CdSnBiSb (space group Cm); rev-vdW-DF2; mean atomic volume 39 A^3/atom
Cu₄TiTe₂S₂ (space group No. 42); r²SCAN+SOC; mean atomic volume 20 A^3/atom